{"compound": "product complex formed when WBr₅ is protonolyzed by HN(CH₃)₂ in the gas phase to W(N(CH₃)₂)Br₄ and HBr", "system": "spin multiplicity 2", "method": "ωB97X-D3(BJ)", "W–Br distance (bond broken in the reaction) [Å]": 4.52, "W-Br Mayer bond order (bond broken by the reaction)": 0.03, "H–N distance (bond broken in the reaction) [Å]": 2.21, "H-N Mayer bond order (bond broken by the reaction)": 0.00, "r(W–N) for the bond made in the reaction [Å]": 1.94, "Mayer bond order of the new W–N bond made by the reaction": 1.25}